DFT results

1. O7 Sc1 Si2 Y1 (No. 12), C2 ordered phase, 67% dissimilar pairs: DFT-PBEsol (remark: doubtful: it includes the strain energy of another functional's geometry) E_form -3.3 eV/atom
2. Fe1 Mn1 Ni9 Pt1 (No. 156): DFT-PBEsol (remark: doubtful: it includes the strain energy of another functional's geometry) E_form -0.1 eV/atom
3. TaSn2ReS8 (P2/m): rev-vdW-DF2 E_form -0.6 eV/atom
4. ordered Sc0.4In0.2Ga0.4N (No. 160): DFT (LDA) E_form -1.3 eV/atom
5. Mg3 S2 Sn1 Te2 (No. 123): PET-OMat-S (machine-learned potential) E_form -0.8 eV/atom
6. C5 Ge1 Si4 Ta2 (No. 156): DFT-PBEsol (remark: doubtful: it includes the strain energy of another functional's geometry) E_form 0.0 eV/atom
7. Ba2 Ga4 Ni5 (No. 64): DFT-PBE E_form -0.3 eV/atom
8. Cs2 S6 Ta1 V1 (No. 225): PET-OMAD-S (machine-learned potential) E_form -1.0 eV/atom
9. ordered HfSe0.75S1.25 (No. 8), Cm ordered phase, 58% dissimilar pairs: r2SCAN+rVV10+SOC (remark: doubtful: it includes the strain energy of another functional's geometry) E_form -1.7 eV/atom
10. Sn3Si7 (I-4m2): optB88-vdW (remark: doubtful: it includes the strain energy of another functional's geometry) E_form 0.1 eV/atom
11. Cd1 S1 Sn1 Te1 (No. 156): DFT-PBE (remark: doubtful: it includes the strain energy of another functional's geometry) E_form -0.3 eV/atom
12. Al2 La1 O6 Sc1 (No. 123): DFT-PBE E_form -3.0 eV/atom
13. Zn2Ge2Se3Te3 (Cm): RPBE+D3 (remark: doubtful: it includes the strain energy of another functional's geometry) E_form -0.1 eV/atom
14. Cd2MgS2Se (Imm2): DFT-PBEsol E_form -0.8 eV/atom
15. C15 ZrZn2 (Fd-3m): MACE-MPA-0 (machine-learned potential) E_form -0.3 eV/atom; vs experiment: formation enthalpy = -148 kJ/mol (298 K)
16. Ge2Sb2Se2Te3 (Cm): PET-MAD-S 1.6 (machine-learned potential) E_form -0.1 eV/atom
17. Zn3Sn5O8 (P4mm): r2SCAN+D3(BJ) E_form -1.3 eV/atom
18. ordered Ti0.5Hf0.5Si2 (No. 22): MACE-MPA-0 (machine-learned potential) E_form -0.5 eV/atom
19. Al2 N7 Sc5 (No. 119): PW91 E_form -1.8 eV/atom
20. ordered In0.5Al0.5P (No. 156): optB88-vdW (remark: doubtful: it includes the strain energy of another functional's geometry) E_form -0.5 eV/atom
21. Ba2 O8 Si2 Sn1 (No. 100): MACE-MPA-0 (machine-learned potential) E_form -2.8 eV/atom
22. Ga1 In2 N4 Y1 (No. 82): SevenNet-l3i5 (machine-learned potential) E_form -0.4 eV/atom
23. Al6 As5 P1 (No. 6): PET-OMat-S (machine-learned potential) E_form -0.5 eV/atom
24. Cu1 Hf1 In1 O6 Ti1 (No. 146): RPBE (remark: doubtful: it includes the strain energy of another functional's geometry) E_form -2.1 eV/atom
25. Pb2SnCd2S5 (R3m): TPSS E_form -0.5 eV/atom
26. O3 Sr1 Zr1 (No. 63): DFT-PBEsol E_form -3.4 eV/atom; vs experiment: O3 Sr1 Zr1 (Pnma): formation enthalpy = -1767.3 kJ/mol (298 K)
27. Au1 La1 O6 Ti2 (No. 123): MACE-MPA-0 (machine-learned potential) E_form -2.7 eV/atom
28. Ge1 Si5 Ti2 V1 (No. 107): DFT-PBE E_form -0.3 eV/atom
29. Sr4CrO6 (C2/c): PBE+U E_form -2.9 eV/atom
30. Cu1 O2 S1 V1 (No. 123): DFT-PBE E_form -1.2 eV/atom
31. Mg1 O1 (No. 166): SevenNet-l3i5 (machine-learned potential) E_form -2.6 eV/atom; vs experiment: Mg1 O1 (Fm-3m): formation enthalpy = -602 kJ/mol (298 K)
32. ordered CdS0.5Te0.5 (No. 8): r2SCAN+rVV10 (remark: doubtful: it includes the strain energy of another functional's geometry) E_form -0.6 eV/atom